Computed values

formula  case  theory  remark  result
clean Ru(0001)  reaction Ru(cymene)(chd) → Ru(cymene)* + chd* (Ru(cymene)(chd) = (1,3-cyclohexadiene)(p-cymene)ruthenium) at a full inhibitor layer of acetic acid (bound by AcOH → C2H3O2* + ½ H2; 7.6 per nm²), less one molecule per cell,, 1.57 nm² cell  r2SCAN+rVV10  not checked against measurements; a surface atom is drawn up, over an unknown barrier; from a constrained structure, not a true saddle; its electronic state is in doubt  E<sub>TS</sub> relative to the separated reactants 6.77 eV; barrier height measured from the adsorbed state 7.34 eV; transition-state destabilization by the inhibitor (positive if raised), inhibited minus uninhibited surface at their respective best sites 9.57 eV
a-Al<sub>2</sub>O<sub>3</sub> with an OH site density of 7.2 sites/nm²  reaction SiH2Cl2 → SiH2Cl* + Cl*, 1.11 nm² cell  rev-vdW-DF2//r2SCAN+rVV10  r2SCAN+rVV10 missed its lab check on barriers; one patch of a glass that a learned potential made; other bonds change too; the slab has a lower form  E<sub>TS</sub> relative to the separated reactants -0.41 eV
a-Si<sub>3</sub>N<sub>4</sub> surface bearing 4.3 NH<sub>2</sub> groups and 4.3 NH groups per nm²  reaction N-H* + Hf(NMe2)4 → N-Hf(NMe2)3* + HNMe2 (Hf(NMe2)4 = tetrakis(dimethylamido)hafnium) at a full inhibitor layer of acetic acid (bound by AcOH + NH2* → C2H3O2* + NH3; 4.3 per nm²), less one molecule per cell,, 1.16 nm² cell  r2SCAN+rVV10  not checked against measurements; its edge-sharing tetrahedra may be unusually reactive; one patch of a glass that a learned potential made; the slab has a lower form  E<sub>TS</sub> relative to the separated reactants 0.06 eV; barrier height measured from the adsorbed state 1.21 eV; transition-state destabilization by the inhibitor (positive if raised), inhibited minus uninhibited surface at their respective best sites 0.97 eV; reaction energy to the adsorbed products, relative to the separated reactants -1.08 eV; overall energy change of reaction from isolated reactants to isolated products -0.85 eV
SiOCH, modeled as methylated amorphous SiO<sub>2</sub> with 2.8 Si-CH<sub>3</sub> and 1.4 OH per nm²  reaction O-H* + Ru(chd)(CO)3 → O-Ru(CO)3(chd·H)* (Ru(chd)(CO)3 = tricarbonyl(1,3-cyclohexadiene)ruthenium) at a full inhibitor layer of bis(dimethylamino)dimethylsilane (bound by SiMe2(NMe2)2 + H* → SiC4H12N* + C2H7N; 0.7 per nm²), 1.45 nm² cell  HSE06-D3(BJ)//r2SCAN+rVV10  not checked against measurements; from a constrained structure, not a true saddle; one patch of a glass that a learned potential made; the slab may have a lower form  E<sub>TS</sub> relative to the separated reactants 2.86 eV; barrier height measured from the adsorbed state 3.56 eV; transition-state destabilization by the inhibitor (positive if raised), inhibited minus uninhibited surface at their respective best sites 2.27 eV
clean W(110)  reaction HfCpCl3 → C5H4Cl3Hf* + H* (by C-H scission; HfCpCl3 = trichloro(cyclopentadienyl)hafnium) at a full inhibitor layer of butanethiol (bound by BuSH → C4H9* + S* + ½ H2; 2.7 per nm²), 1.48 nm² cell  optB88-vdW//r2SCAN+rVV10  not checked against measurements; the inhibitors move aside, over an unknown barrier  E<sub>TS</sub> relative to the separated reactants 0.32 eV; barrier height measured from the adsorbed state 1.23 eV; transition-state destabilization by the inhibitor (positive if raised), inhibited minus uninhibited surface at their respective best sites 2.53 eV; reaction energy to the adsorbed products, relative to the separated reactants -0.64 eV
a-HfO<sub>2</sub> with an OH site density of 6.7 sites/nm²  reaction O-H* + RuO4 → O-RuO3(OH)*, 1.19 nm² cell  r2SCAN+rVV10  this method missed its lab check on barriers; one patch of a glass that a learned potential made  E<sub>TS</sub> relative to the separated reactants 0.42 eV